According to RPBE on rescaled rev-vdW-DF2 geometries, atomic C on the Si-terminated MnP-type RhSi(011) surface (axes b < a < c, 1.3 C atoms/nm², most stable site) (remark: the same calculation in rev-vdW-DF2 missed its lab check on pure metals) has an adsorption energy of carbon with respect to gaseous CH4 less 2 H2 (negative values are exothermic) of 3.14 eV. At the transition-state theory on r²SCAN+rVV10 level, the ligand transfer F* + SiCl(CH3)3 → Cl* + SiF(CH3)3, which hands Cl to a top Hf atom (originally bonded to 5 F and 3 O) on fluorinated monoclinic HfO2(-111), with 18.3 F per nm² (1.31 nm² cell) (remark: this method missed its lab check on barriers; a lower path may exist; a surface atom is also pulled from its site; the starting site has a lower form; the surface is metastable, as it has a lower form) shows a log10 of the rate per empty site in s⁻¹ for gas-phase reactant at 1 Torr crossing the barrier at 150 °C of -12.1, a log10 of the rate per empty site in s⁻¹ for gas-phase reactant at 1 Torr crossing the barrier at 250 °C of -9.8, a log10 of the rate per empty site in s⁻¹ for gas-phase reactant at 1 Torr crossing the barrier at 350 °C of -8.2, a log10 k_ads→TS (s⁻¹) at 150 °C, adsorbed state as reactant of -6.9, a log10 k_ads→TS (s⁻¹) at 250 °C, adsorbed state as reactant of -3.4 and a log10 k_ads→TS (s⁻¹) at 350 °C, adsorbed state as reactant of -1.0. At the r2SCAN level, interstitial H near the interface of SiO2 on the polar faces of Al0.25Ga0.75N (1.0 Å into amorphous SiO2 from interface 1 (metal-polar Al0.25Ga0.75N(0001)/SiO2), bonded to 1 O at charge +1 and to 1 Ga at charge -1) (remark: one site in one model; shallow levels aren't counted) shows a stable charge state q at E_F = E_V (Al0.25Ga0.75N) of 1 e and a stable charge state for the Fermi level at the Al0.25Ga0.75N conduction band minimum of -1 e. At the r2SCAN level, S at the (11-22)[1-100] symmetric tilt grain boundary of hcp Ru (0.95 nm² per solute atom) (remark: only its sign was checked against measurements; the host has moments that may be an artifact) shows a change in Griffith work of interfacial separation per solute atom (Rice-Wang, negative if embrittling), solute kept at the site where cleavage finds it of -3.32 eV and a solute-induced change in work of separation, without solute migration to a more stable surface site of -0.56 J/m². According to r²SCAN+rVV10, the reaction As-Se + HCl → As-Cl + H-Se of one molecule with one As-Se bond in vitreous As2Se3 (at one 2.4 Å bond picked as typical, with the attacked As bonded to 3 Se, and the leaving Se to 1 Se and 1 As at an angle of 97° to the bond, at the transition state) (remark: a learned potential made the glass; other bonds change too; the highest of 2 saddles) has a Bader charge on the attacked As atom of 0.51 e, a partial charge (Bader) on the leaving Se of 0.05 e, a QTAIM charge of the molecule's Cl atom of -0.61 e and a Bader effective charge of the H atom that undergoes transfer of -0.02 e. At the rev-vdW-DF2 level, cleavage of Al(CH3)2Cl* into Al(CH3)2* and Cl* on NiAl(110) with Al/Ni termination and 3.7 preadsorbed Cp per nm² (lateral cell area: 1.64 nm²) (remark: this method missed its lab check on clean surfaces' barriers; only an estimate, as no saddle converged) shows a forward activation barrier from the adsorbed reactant of 1.13 eV and an E_TS relative to the gas-phase reactant of 0.42 eV. According to PBEsol ΔSCF on r²SCAN geometries, an N atom (bonded to 1 Al at 1.93 Å and 4 Ta at 2.16 to 2.37 Å; bonded to the added Al; 0.3 Å into the electrode from the electrode's outer plane) at Al on Ta's site (in the electrode's outer plane) in a stack of sandwich of non-crystalline HfO2 between TaN(001) slabs (oxygen content raised by 4.8 atoms per nm²) (remark: atoms' shifts narrowly missed their lab check; one small model of the interface; the stack has a lower, rebuilt form) has a N 1s BE (vs. E_F, calibrated to one measured line) of 397.32 eV, a N 1s core-level shift (CLS) referenced to the mean binding energy within the electrode in the absence of the defect of -0.98 eV, a N 1s core-level shift in the initial-state approximation, relative to the average for atoms inside the electrode in the absence of the defect of -1.13 eV and a final-state contribution to the N 1s core-level shift relative to the mean line inside the electrode without the defect of 0.15 eV. At the r²SCAN+rVV10 on r²SCAN geometries level, one impact of a neutral 50 eV Ar atom on α-cristobalite SiO2(101) with 4.9 single silanols per nm² (incident along the normal, on a line that passes 0.60 Å from H 0.1 Å above the top and 1.31 Å from O 0.3 Å below the top, slab at 0 K) (remark: not checked against measurements; a longer run might end differently; the slab is thin for this impact; one trajectory, not a mean) shows an energy of the relaxed slab containing the Ar, plus the ejecta at rest, minus that of the untouched slab and the free projectile of 6.52 eV.